Simulation summary

tetragonal AlHg2CuS4 in I-4, V_Al center, growth conditions giving the lowest defect formation energy
functional: r2SCAN with HSE06 band edges
E_f(q = +1, E_F = E_VBM): 1.45 eV
E_f(q = -3, E_F = E_VBM): 4.51 eV

β-Si3N4, (Ge_Si + P_Si) complex
functional: hybrid DFT (HSE06)
remark: Ge_Si–P_Si(-5) has rearranged away from the named sites; some electrons of Ge_Si–P_Si(-5) may be the host's own; Ge_Si–P_Si(-5) may not be converged; some electrons of P_Si(-3) may be the host's own
complex binding energy (isolated defects minus complex) for Ge_Si²⁻ + P_Si³⁻ → (Ge_Si–P_Si)⁵⁻: -1.57 eV

orthorhombic MgLa2O4 in Cmce, (0 0 1) slab, half a plane of O termination above O, from the bulk band edges
functional: DFT (r2SCAN)
E_vac − E_VBM: 5.98 eV

L21 AlNbNi2, (1 0 0) slab, half a plane of Ni termination above NbAl
functional: DFT (r2SCAN)
work function φ: 4.53 eV

double perovskite Ca3TeO6, O_i center
functional: hybrid DFT (HSE06)
remark: further charges may be stable
charge-state transition level (2+/0) referenced to the VBM: 0.70 eV
charge-state transition level (2+/0) under the CBM: 4.75 eV
charge-state transition level (0/2-) referenced to the VBM: 3.64 eV
charge-state transition level (0/2-) under the CBM: 1.81 eV

monoclinic Al2Se3 in Cc, Ti_Al center, 4a site at (0.03, 0.25, 0.5)
functional: r2SCAN+rVV10 with HSE06 band edges
charge-state transition level (1+/0) referenced to the VBM: 1.08 eV
charge-state transition level (1+/0) under the CBM: 1.89 eV
charge-state transition level (0/1-) referenced to the VBM: 2.17 eV
charge-state transition level (0/1-) under the CBM: 0.80 eV

orthorhombic Mg3CuO4 in Cmmm, neutral V_O center, 4h site at (0.27, 0, 0.5), O-rich conditions
functional: DFT (r2SCAN)
formation energy: 4.29 eV

AlOCl in Pmmn, (001) surface, ending in Cl over Al
functional: r2SCAN+rVV10
γ_surf: 0.12 J/m^2

monoclinic AlGaCu2Se2S2 in C2, (1 1 0) slab, Se termination above Al, from the bulk band edges
functional: hybrid DFT (HSE06)
E_vac − E_VBM: 5.86 eV

cubic GaRhRuTi in F-43m, (1 0 0) slab, half a plane of RuRh termination above TiGa
functional: DFT (r2SCAN)
outward relaxation of surface Ru atoms relative to the slab center: -0.25 Å
outward relaxation of surface Rh atoms relative to the slab center: -0.23 Å

AlV4S8 in F-43m
functional: DFT (r2SCAN)
formation enthalpy: -1.21 eV per atom

orthorhombic LaGaO3 in Pnma, Ga on La's site
functional: r2SCAN with HSE06 band edges
luminescence band width at 300 K for capture of a hole by the defect with charge -2: 0.73 eV

zinc-blende BAs in F-43m, nitrogen diffusing interstitially, q=+1
functional: DFT (r2SCAN)
migration energy (E_m) for three-dimensional transport: 1.45 eV

Al5C3N in P63mc
functional: r2SCAN with HSE06 band edges
p-type doping limit above the VBM: 1.20 eV
n-type doping limit below the CBM: 0.49 eV

ZnTa2O6 in Pbcn, F on O's site, site 8d at 0.22 0.46 0.57, in the growth that favours it most
functional: r2SCAN with HSE06 band edges
formation energy for E_F in the middle of the band gap: -1.03 eV

tetragonal Co2HoGe2 in I4/mmm, (0 0 1) slab, half a plane of Ho termination above Ge
functional: DFT (r2SCAN)
work function φ: 2.96 eV

orthorhombic NbScO4 in Pnc2, Ti_Nb center
functional: hybrid DFT (HSE06)
remark: further charges may be stable
charge-state transition level (2+/1+) referenced to the VBM: 0.59 eV
charge-state transition level (2+/1+) under the CBM: 4.32 eV
charge-state transition level (1+/1-) referenced to the VBM: 1.13 eV
charge-state transition level (1+/1-) under the CBM: 3.79 eV

monoclinic RuAsTe in P2_1/c, hole trapped by its own lattice distortion
functional: DFT (r2SCAN)
remark: no self-trapped carrier was found
polaron binding energy: 0.00 eV

diamond cubic Si in Fd-3m, Ge on Si's site next to interstitial Na
functional: hybrid DFT (HSE06)
complex binding energy (isolated defects minus complex) for Ge_Si⁰ + Na_i¹⁺ → (Ge_Si–Na_i)¹⁺: 0.06 eV

AuCu3-type In3Sc, (1 1 0) slab, half a plane of In termination above ScIn
functional: DFT (r2SCAN)
outward relaxation of surface In atoms relative to the slab center: -0.10 Å

Mg6SeS5 in C2/m
functional: DFT (r2SCAN)
formation enthalpy: -1.63 eV per atom

rhombohedral CrPdO2 in R-3m, neutral V_Cr center, chromium-rich environment
functional: r2SCAN+U
E_f (unrelaxed): 7.40 eV
net moment change: 1.2 μ_B

zinc-blende BP, (1 0 0) slab, half a plane of P termination above B
functional: DFT (r2SCAN)
γ_surf: 3.37 J/m^2

Heusler GaVFe2, (1 1 1) slab, half a plane of Fe termination above V
functional: DFT (r2SCAN)
work function φ: 3.84 eV